DFT results

With r2SCAN+rVV10, we obtain for monoclinic Ag5 Al1 S4 (P21) an enthalpy of formation of -0.40 eV per atom. With r2SCAN, we obtain for K2TlBi2F10 (P4/mbm) an enthalpy of formation of -2.61 eV per atom. With r2SCAN, we obtain for monoclinic Al1 Ba2 N3 Sr1 (P21/m) (no spin) an enthalpy of formation of -0.84 eV per atom. With r2SCAN+rVV10, we obtain for monoclinic Be1 Ge2 P2 (C2) an enthalpy of formation of -0.25 eV per atom. Calculations on rhombohedral Al1 F6 Fe1 O6 W2 (R3) with r2SCAN+U+rVV10 yield an enthalpy of formation of -2.68 eV per atom. Calculations on hexagonal Ag3 La1 O6 Sc2 (P63/mcm) with r2SCAN yield an enthalpy of formation of -2.42 eV per atom. With r2SCAN, we obtain for orthorhombic Hf1 O4 W1 (Pmn21) an enthalpy of formation of -2.86 eV per atom. Calculations on BaMgSe2 (Pnma) with r2SCAN+rVV10 yield an enthalpy of formation of -1.92 eV per atom. Calculations on Cs2NaMoCl6 double perovskite (Fm-3m) with r2SCAN+U+rVV10 yield an enthalpy of formation of -1.95 eV per atom. Calculations on La3AgO5 (P21/m) with r2SCAN yield an enthalpy of formation of -3.08 eV per atom. Calculations on rhombohedral Be6 C4 O1 Sc2 (R-3m) with r2SCAN yield an enthalpy of formation of -0.87 eV per atom. Calculations on orthorhombic Bi1 Ni3 O6 (Pnma) with r2SCAN+U+rVV10 yield an enthalpy of formation of -1.03 eV per atom.